First-principles data

r2SCAN+rVV10 run on AgScSeS (R3m) finished: formation energy = -1.33 eV per atom
r2SCAN+rVV10 run on ordered FeSe1.5S0.5 (P2_1), (010)-oriented surface, spin-restricted finished: surface energy per unit area = 1.23 J/m^2
DFT (r2SCAN) run on Rh3Ir5Sb8Se6S2 (R3) finished: bulk modulus K = 136 GPa
vdW-DF-cx run on Ge2Se3 (P-3m1) finished: formation energy = -0.23 eV per atom
DFT (r2SCAN) run on pyrite-type PtP2, (210)-oriented surface (remark: may be polar) finished: surface energy per unit area = 1.96 J/m^2
r2SCAN+U run on CrTaO4 (Imma) finished: net magnetization = 0.00 μB per atom
hybrid DFT (HSE06) run on Ba16ScGa7Nb8O48 (Fm-3m) finished: computed bandgap energy = 4.66 eV
r2SCAN+rVV10 run on Cs2AlRe(CN)6 (Fm-3m), (100)-oriented surface finished: surface energy per unit area = 0.68 J/m^2
DFT (r2SCAN) run on BaSrF (P4/nmm) (remark: the magnetic order is undecided) finished: largest local moment = 0.23 Bohr magnetons, μ_0M_s = 0.00 T, abs((N_↑ − N_↓)/(N_↑ + N_↓)) at EF = 0.00 %
DFT (r2SCAN) run on Pb4Sn2TaAsO13 (P21), (001) surface finished: E_vac − E_VBM = 6.86 eV
hybrid DFT (HSE06) run on NaBiSe2 (C2/c) finished: computed minimum vertical gap between the valence and conduction bands = 1.11 eV
DFT (r2SCAN) run on Si16BC14N (P1), (010)-oriented surface finished: surface energy per unit area = 2.82 J/m^2